Compound, Symmetry, Functional, Elastic constant (C11) [GPa], Elastic constant (C12) [GPa], Elastic constant (C13) [GPa], Elastic constant (C22) [GPa], Elastic constant (C23) [GPa], Elastic constant (C33) [GPa]
σ-Ni2O7P2, "P21/c, monoclinic", r²SCAN+U, 224, 103, 105, 208, 95.8, 201